Simulation summary

[PBEsol+U] Ni₃O₄ in Cmmm (remark: without LO-TO splitting): highest zone-center phonon = 632 cm-1
[PBEsol + SOC] Hf3In in Pm-3m: highest phonon energy = 20 meV
[r2SCAN + SOC] BaSrMgBi₂ in Cmc2₁ (remark: The undoped crystal's own electrons and holes change the coefficient by 10 μV/K or more up to 10¹⁹ per cm³ at 600 K and up to 10¹⁹ at 900 K, and the second set's often at heavier doping and lower temperature too. Those values, of which some even have their sign reversed, hang on the gap, and on giving electrons and holes the same relaxation time. r2SCAN usually makes a gap too narrow. HSE06 gives these bands a gap of 0.32 eV): undoped Seebeck coefficient (c, 300 K) = 386 μV/K, undoped Seebeck coefficient (c, 600 K) = 198 μV/K, undoped Seebeck coefficient (c, 900 K) = 134 μV/K
[r2SCAN+U] SrFeRuO₆ in P312, evaluated at temperature T = 300 K: median speed (heat carriers along the worst direction) = 1.7 km/s, median lifetime (heat carriers along the worst direction) = 11 ps
[DFT (r2SCAN)] CuZn₂AlS₄ in I4̄2m, evaluated at temperature T = 600 K: lattice thermal conductivity = 5.3 W/(m K), isotopically pure lattice thermal conductivity = 5.3 W/(m K), lattice thermal conductivity in 100 nm grains = 2.5 W/(m K), lattice thermal diffusivity = 2.5 mm²/s, isochoric heat capacity = 2.11 MJ/(m³ K), heat capacity weighted anharmonic linewidth percent of frequency = 5.3
[r2SCAN+U and HSE06] NiUO₄ in Imma: strongest infrared line = 557 cm-1, strongest infrared line's intensity = 2086 km/mol, total infrared intensity = 5957 km/mol, highest polar longitudinal frequency = 781 cm-1
[r2SCAN+rVV10] Hf2ZrS6 in C2/m, at 300 K: lattice thermal conductivity = 9.0 W/(m K), isotopically pure lattice thermal conductivity = 9.0 W/(m K), lattice thermal conductivity in 100 nm grains = 4.2 W/(m K), lattice thermal diffusivity = 5.5 mm²/s, isochoric heat capacity = 1.62 MJ/(m³ K), heat capacity weighted anharmonic linewidth percent of frequency = 3.6
[DFT (r2SCAN)] Ag₃PSe₄ in Pmn2₁: mean phonon frequency (Ag) = 70 cm-1, mean phonon frequency (P) = 347 cm-1, mean phonon frequency (Se) = 140 cm-1
[r2SCAN + SOC] BiTeSe in C2/m, holes (remark: The undoped crystal's own electrons and holes change the coefficient by 10 μV/K or more up to 10¹⁹ per cm³ at 300 K, up to 10²⁰ at 600 K and up to 10²⁰ at 900 K, and the second set's often at heavier doping and lower temperature too. Those values, of which some even have their sign reversed, hang on the gap, and on giving electrons and holes the same relaxation time. r2SCAN usually makes a gap too narrow. HSE06 gives these bands a gap of 0.04 eV): Seebeck coefficient at 600 K (doping 1e+18 per cm³) = 35 μV/K, Seebeck coefficient at 600 K (doping 1e+19 per cm³) = 88 μV/K, Seebeck coefficient at 600 K (doping 1e+20 per cm³) = 222 μV/K, Seebeck coefficient at 600 K (doping 1e+21 per cm³) = 99 μV/K
[r2SCAN+rVV10] K₈TiAs₄ in Fd3̄m, evaluated at temperature T = 300 K: cubic forces at classical thermal displacements percent of harmonic = 23, four phonon percent of heat carrying phonons scattering = 9, tunnelling percent of conductivity = 22
[r2SCAN+U] Zn₂NiAsO₆ in C2/c (remark: without LO-TO splitting): highest zone-center phonon = 742 cm-1
[DFT (r2SCAN)] Tb(SeO₃)Cl in Pnma, evaluated at temperature T = 300 K: median speed (heat carriers along the worst direction) = 1.5 km/s, median lifetime (heat carriers along the worst direction) = 8.5 ps